Simulation summary

r2SCAN meta-GGA gives Ba2Pd2Au [Immm] an average atomic basin volume of barium from Bader analysis of 26.6 Å³, an average atomic basin volume of palladium from Bader analysis of 25.0 Å³ and an average atomic basin volume of gold from Bader analysis of 29.1 Å³.
r2SCAN+U gives Rb3Zn2MnF9 [P-3m1] an average atomic basin volume of rubidium from Bader analysis of 22.0 Å³, an average atomic basin volume of zinc from Bader analysis of 8.6 Å³, an average atomic basin volume of manganese from Bader analysis of 9.7 Å³ and an average atomic basin volume of fluorine from Bader analysis of 13.5 Å³.
r2SCAN meta-GGA gives Mo2O9SbSm [C2/c] an average atomic basin volume of samarium from Bader analysis of 14.9 Å³, an average atomic basin volume of molybdenum from Bader analysis of 11.1 Å³, an average atomic basin volume of antimony from Bader analysis of 22.8 Å³ and an average atomic basin volume of oxygen from Bader analysis of 16.5 Å³.
r2SCAN meta-GGA predicts that Cl2F4RuTl2 [P-1] has an average atomic basin volume of thallium from Bader analysis of 30.5 Å³, an average atomic basin volume of ruthenium from Bader analysis of 11.1 Å³, an average atomic basin volume of chlorine from Bader analysis of 30.4 Å³ and an average atomic basin volume of fluorine from Bader analysis of 15.6 Å³.
r2SCAN+rVV10 gives Sr2Y3Te6 [C2/m] an average atomic basin volume of strontium from Bader analysis of 20.2 Å³, an average atomic basin volume of yttrium from Bader analysis of 16.8 Å³ and an average atomic basin volume of tellurium from Bader analysis of 48.1 Å³.
r2SCAN+rVV10 predicts that C12H12AgNO3S [P2_1] has an average atomic basin volume of silver from Bader analysis of 20.4 Å³, an average atomic basin volume of carbon from Bader analysis of 10.5 Å³, an average atomic basin volume of oxygen from Bader analysis of 16.3 Å³, an average atomic basin volume of nitrogen from Bader analysis of 13.0 Å³, an average atomic basin volume of hydrogen from Bader analysis of 6.2 Å³ and an average atomic basin volume of sulfur from Bader analysis of 5.1 Å³.
r2SCAN meta-GGA predicts that lithium manganese rhodium sulfide (Li3Mn3RhS8) [R-3m] has an average atomic basin volume of lithium from Bader analysis of 3.6 Å³, an average atomic basin volume of manganese from Bader analysis of 9.6 Å³, an average atomic basin volume of rhodium from Bader analysis of 13.6 Å³ and an average atomic basin volume of sulfur from Bader analysis of 25.0 Å³.
r2SCAN meta-GGA predicts that Ag2AuPS4 [Fmm2] has an average atomic basin volume of silver from Bader analysis of 21.3 Å³, an average atomic basin volume of gold from Bader analysis of 27.3 Å³, an average atomic basin volume of phosphorus from Bader analysis of 11.2 Å³ and an average atomic basin volume of sulfur from Bader analysis of 24.3 Å³.
r2SCAN meta-GGA predicts that cobalt gallium germanide (Co4Ga3Ge) [P4/mmm] has an average atomic basin volume of cobalt from Bader analysis of 11.7 Å³, an average atomic basin volume of gallium from Bader analysis of 11.5 Å³ and an average atomic basin volume of germanium from Bader analysis of 12.6 Å³.
r2SCAN meta-GGA predicts that Pd5GaSi [P4/mmm] has an average atomic basin volume of palladium from Bader analysis of 16.4 Å³, an average atomic basin volume of gallium from Bader analysis of 12.3 Å³ and an average atomic basin volume of silicon from Bader analysis of 9.8 Å³.
r2SCAN meta-GGA predicts that intermetallic MnAu6Zn12 [R-3] has an average atomic basin volume of manganese from Bader analysis of 10.9 Å³, an average atomic basin volume of gold from Bader analysis of 20.9 Å³ and an average atomic basin volume of zinc from Bader analysis of 13.4 Å³.
r2SCAN meta-GGA predicts that intermetallic Sr2PtAu3Ga4 [P-4m2] has an average atomic basin volume of strontium from Bader analysis of 18.6 Å³, an average atomic basin volume of platinum from Bader analysis of 25.3 Å³, an average atomic basin volume of gold from Bader analysis of 27.1 Å³ and an average atomic basin volume of gallium from Bader analysis of 16.5 Å³.